DFT results

## ordered Sc<sub>0.75</sub>Al<sub>0.25</sub>N in Pm-3m, no. 221, at a pressure of 6 GPa
HSE06 results
calculated smallest direct gap: 1.397 eV

## Ca2InO3Cl in P4/nmm
PBEsol results
volume: 15.9 Å³/atom

## Sc2SiGeO7 in Cm, -1.5% biaxial strain in the (001) plane
MN12-SX results
calculated smallest direct gap: 6.809 eV

## Rb<sub>3</sub>WS<sub>4</sub> in I-43m, no. 217
r2SCAN+SOC results
calculated band gap: 0.00 eV

## Sn<sub>2</sub>O<sub>3</sub> in P2<sub>1</sub>/c, no. 14
r²SCAN results
density: 6.762 g/cm³
mean distance to the nearest neighbour: 2.079 Å
lattice constant a: 7.401 Å
lattice constant b: 5.403 Å
lattice constant c: 7.685 Å
β of the conventional cell: 114.2 °

## K2AgYI6 in R3
PET-MAD-S 1.6 (machine-learned potential) results
formation energy: -1.53 eV/atom

## scheelite-type ZrGeO<sub>4</sub>, (001)-plane biaxial strain: -0.75%
rigid-ion Morse (force field) results
lowest optical phonon at the zone centre (negative if imaginary): 162.4 cm⁻¹

## LaCuNiGe<sub>2</sub> in I-4m2, no. 119, at the lattice parameters of LaCuAuGe<sub>2</sub>
r²SCAN results
density of states within about 0.2 eV of the Fermi level: 0.496 states/eV per atom
Drude plasma energy (mean over directions): 4.660 eV
Drude plasma energy (in the basal plane): 4.265 eV
Drude plasma energy (along c): 5.363 eV
resistivity times mean free path, ρλ (mean over directions): 14.14 10⁻¹⁶ Ω m²
resistivity times mean free path, ρλ (in the basal plane): 16.41 10⁻¹⁶ Ω m²

## Y2SeH4 in R-3m
r2SCAN+D3(BJ) results
electron effective mass: 0.54 m_e

## Zn4Pt2InAl in P-6m2
LDA results
calculated band gap: 0.00 eV

## MgLaZnIn<sub>2</sub> in I-4m2, no. 119
HSE06 results
density of states within about 0.2 eV of the Fermi level: 0.228 states/eV per atom

## NaLiTeO<sub>4</sub> in I-4, no. 82, [110] axis strained uniaxially by +0.8%
HSE06 results
calculated band gap: 4.82 eV